Simulation summary

## Dy2O3 (Ia-3, no. 206), Pt substitutional on Dy, substitutional on Wyckoff letter d (multiplicity 24), surrounded by 6 oxygen atoms averaging 2.28 Å away
DD-RSH-CAM results
distance from the Pt atom to its nearest neighbour, O (charge +3): 1.89 Å
displacement of the Pt atom from the lattice site (charge +3): 0.06 Å
distance from the Pt atom to its nearest neighbour, O (charge +2): 1.96 Å
displacement of the Pt atom from the lattice site (charge +2): 0.02 Å
distance from the Pt atom to its nearest neighbour, O (charge +1): 2.04 Å
displacement of the Pt atom from the lattice site (charge +1): 0.08 Å

## wurtzite BeO, Pt substitutional on Be
HSE06 results
distance from the Pt atom to its nearest neighbour, O (charge +2): 1.91 Å
displacement of the Pt atom from the lattice site (charge +2): 0.51 Å
distance from the Pt atom to its nearest neighbour, O (charge +1): 1.96 Å
displacement of the Pt atom from the lattice site (charge +1): 0.31 Å
distance from the Pt atom to its nearest neighbour, O (charge 0): 1.99 Å
displacement of the Pt atom from the lattice site (charge 0): 0.25 Å